Crystal & System & Theory & Remark & Result \\
\hline
OH-terminated amorphous HfO$_2$ (6.7 OH nm⁻²) & reaction HfCl4 → HfCl3* + Cl* at a full inhibitor layer of acetic acid (bound by AcOH + OH* → C2H3O2* + H2O; 6.7 per nm²), less one molecule per cell,, in-plane cell area 1.19 nm², pressure of the gas 10 Pa & transition-state theory on ωB97M-V//r2SCAN+rVV10 & not checked against measurements; one patch of a glass that a learned potential made; the product can fall back, so it assumes a further step that takes 1 s; with estimated vibrations & log10 of net reaction events per site per second at 150 °C, disregarding competing reactions -13.0; log10 of net reaction events per site per second at 250 °C, disregarding competing reactions -10.4; log10 of net reaction events per site per second at 350 °C, disregarding competing reactions -8.7 \\
bare Mo(110) surface & reaction CH3S* → CH3* + S* at a full inhibitor layer of methanethiol (bound by MeSH → CH3S* + ½ H2; 7.8 per nm²), slab cell with a surface area of 1.54 nm² & transition-state theory on r2SCAN+rVV10 & this method missed its lab check on layers' densities and losses; the product can fall back, so it assumes a further step that takes 1 s; the products may lie far above their lowest places & log10 of net reaction events per site per second at 150 °C, disregarding competing reactions 1.9; log10 of net reaction events per site per second at 250 °C, disregarding competing reactions 1.6; log10 of net reaction events per site per second at 350 °C, disregarding competing reactions 1.3; log10 of net reaction events per site per second at 450 °C, disregarding competing reactions 1.1 \\